First-principles data

Al5CuRu4, film, in (110) orientation,, around 9 Å thick, {310} surface in the parent cubic setting, substitutional Pt on the outermost Ru sites / DFT (LDA) / calculated band gap: 0.00 eV
trigonal PtPdGe (11-20) surface in P3m1, no. 156, 6.1-Å-thick slab / DFT-HSE06 / work function φ: 4.76 eV
monoclinic NbSeBr3 in P2/c, no. 13, neutral missing Nb atom, 40-atom simulation cell / HSE06+SOC / calculated largest energy gap near the Fermi level: 1.095 eV / calculated ε(lowest unoccupied) − ε(highest occupied): 1.095 eV / cell spin magnetic moment: 0.994 Bohr magnetons / maximum local spin moment: 0.406 Bohr magnetons / maximum absolute local orbital moment: 0.004 Bohr magnetons
rhombohedral ordered Zr0.5Ti1.5V3Ir in R3m, no. 160 / DFT-r2SCAN / aggregate shear-wave velocity VS: 3.104 km/s / θD from elastic constants: 417.0 K
monoclinic Ge3SiC (010) surface in Cm, no. 8, 3.7-Å-thick slab / DFT-HSE06 / EA: 4.07 eV
hexagonal Ga2Tb (11-20) surface in P6/mmm, no. 191, 8.4-Å-thick slab / DFT-PBEsol / γ_surf: 1.39 J m-2
rhombohedral TiAg3F7 in R3m, no. 160, Bi on the Ti site, 1 out of 4 / EV93 / calculated largest energy gap near the Fermi level: 2.230 eV / calculated ε(lowest unoccupied) − ε(highest occupied): 0.000 eV
monoclinic Sn3InAg (001) surface in C2/m, no. 12, 11.6-Å-thick slab / DFT-r2SCAN / work function φ: 4.10 eV
monoclinic Al2BiBO6 in C2, no. 5 / SevenNet-0 (machine-learned potential) / GH: 37.37 GPa / VRH Young's modulus: 97.39 GPa / frequency of the highest optical mode at Γ in the computed cell: 931.7 1/cm / Voigt-Reuss-Hill Poisson ratio ν_VRH: 0.303 / longitudinal wave velocity of the polycrystalline aggregate: 5.130 km/s / aggregate shear-wave velocity VS: 2.726 km/s
orthorhombic IrTaSi in Pnma, no. 62, Hf on the Ta site, 12.5% Hf-doped / DFT-r2SCAN / lattice constant a: 6.408 Å / length of lattice vector b: 3.799 Å / unit-cell edge length c: 7.287 Å / average distance from the dopant site to its 15 nearest neighbors: 2.971 Å / relative change in volume per atom: 0.786 %
trigonal Sn4CuAuCo2 in P-3m1, no. 164 / HISS / calculated band gap: 0.00 eV
ZnCrAlS4 in Imma, Ga substituting for Al, 1 in 4 / MS-PBEl / cell spin magnetic moment: 12 Bohr magnetons / maximum local spin moment: 2.946 Bohr magnetons
monoclinic SnSi8C in Cm, no. 8 / GFN1-xTB (tight binding) / K0: 93 GPa
HfZr2TiN4 in P3m1, (11-20) surface, 7.7 Å film / MS1 / density of states N(E) averaged over approximately EF ± 0.2 eV: 0.505 states/eV per atom
monoclinic Ni5Pd2Pt2 (001) surface in C2/m, no. 12, 11.0-Å-thick slab / DFT-PBEsol / density of states N(E) averaged over approximately EF ± 0.2 eV: 1.536 states/eV per atom / spin polarization near EF: -67.52 % / maximum local spin moment: 0.810 Bohr magnetons
orthorhombic Ru6TiSi5 (010) surface in Cmmm, no. 65, 18.7-Å-thick slab / vdW-DF3-opt1 / density of states N(E) averaged over approximately EF ± 0.2 eV: 0.292 states/eV per atom
trigonal ordered Hf0.25Zr0.75S1.75Se0.25 in P3m1, no. 156, Sc on the Zr site (site 1 of 3), 1 out of 9 / HSE06+D3(BJ) (remark: doubtful) / calculated largest energy gap near the Fermi level: 1.055 eV
orthorhombic CuZr2Ge4 (001) surface in Cmcm, no. 63, 7.5-Å-thick slab / DFT-PBEsol / average nearest-neighbour interatomic distance: 2.564 Å / separation of the film's two opposite outermost atomic planes: 5.909 Å / shortest interatomic distance d_min: 2.326 Å
CsNa3La2Ru2O12 in P-4m2 / SevenNet-l3i5 (machine-learned potential) / formation enthalpy: -1.59 eV/atom
SrMgAg in Pnma, (001) surface, 8.8 Å film / HSEsol (remark: doubtful) / density of states N(E) averaged over approximately EF ± 0.2 eV: 0.424 states/eV per atom
O'3-NiNaO2 (100) surface in C2/m, no. 12, 10.0-Å-thick slab / PET-OMat-S (machine-learned potential) / γ_surf: 1.06 J m-2
monoclinic ordered In0.75Ga0.25Se0.25S0.75 in Pm, no. 6, Pb on the In site (next to 1 In and 3 S), 1 out of 12 / optB88-vdW / cell spin magnetic moment: 0.961 Bohr magnetons / maximum local spin moment: 0.179 Bohr magnetons
rhombohedral SnCu2Cl6 in R3, no. 146, 2D sheet, 4-layer slab / r2SCAN+D3(BJ) / electron effective mass: 0.45 m0
orthorhombic SnW4V in Amm2, no. 38 / DFT-r2SCAN / volumetric mass density: 15.53 g/cm^3 / average nearest-neighbour interatomic distance: 2.710 Å / lattice constant a: 3.275 Å / length of lattice vector b: 4.436 Å / unit-cell edge length c: 13.32 Å / V–neighbour distance averaged over the 8 closest atoms: 2.727 Å